PBEsol on HSE06 geometries run on alpha-Al2O3 [R-3c], substitutional calcium impurity at the aluminum site (Ca_Al), charge +1, spin 1, about C1 symmetry, nucleus: Ca with 6 O at 2.08 to 2.29 Å, part of the defect, 4.08 Å from the atom with the most spin finished: ⁴³Ca quadrupolar coupling constant C_Q = 4.21 MHz, atomic spin population (Voronoi partitioning) = 0.028 electrons
PBEsol on HSE06 geometries run on 4H-CSi [P63mc], substitutional calcium impurity at the silicon site (Ca_Si), 4H polytype, charge -1, spin 1/2, on the quasi-cubic site of Si, about Cs symmetry, nucleus: Ca with 5 C at 2.23 to 2.95 Å, part of the defect, 2.23 Å from the atom with the most spin finished: ⁴³Ca quadrupolar coupling constant C_Q = -2.50 MHz, atomic spin population (Voronoi partitioning) = 0.069 electrons
DD-PBE0 on HSE06 geometries run on β-Ga2O3 [C2/m], Ca on Ga's site next to a vacancy of O, charge +3, spin 1, on the Ga site with 4 O at a mean 1.84 Å and the O site with 3 Ga at a mean 1.91 Å, about C1 symmetry, nucleus: Ca with 5 O at 2.09 to 2.50 Å, part of the defect, 2.37 Å from the atom with the most spin finished: ⁴³Ca quadrupolar coupling constant C_Q = 2.41 MHz, atomic spin population (Voronoi partitioning) = -0.007 electrons
DD-PBE0 on HSE06 geometries run on cubic Y2O3 [Ia-3], Ca on Y's site next to N on O's site, charge -1, spin 1/2, on the Y site with 6 O at a mean 2.28 Å, about C1 symmetry, nucleus: Ca with 5 O at 2.29 to 2.41 Å and 1 N at 2.51 Å, part of the defect, 2.51 Å from the atom with the most spin finished: ⁴³Ca quadrupolar coupling constant C_Q = 2.07 MHz, atomic spin population (Voronoi partitioning) = 0.033 electrons
hybrid DFT (HSE06) run on alpha-GaN, substitutional manganese impurity at the gallium site paired with a substitutional calcium impurity at the gallium site (Mn_Ga–Ca_Ga), charge 0, spin 3/2, about Cs symmetry, nucleus: Ca with 4 N at 2.21 to 2.29 Å, part of the defect, 3.17 Å from the atom with the most spin finished: ⁴³Ca quadrupolar coupling constant C_Q = -1.49 MHz, quadrupole asymmetry parameter = 0.11, atomic spin population (Voronoi partitioning) = 0.002 electrons, PAW-sphere s spin population of the atom = 0.001 electrons, d-projected spin magnetization within the atom's PAW sphere = 0.001 electrons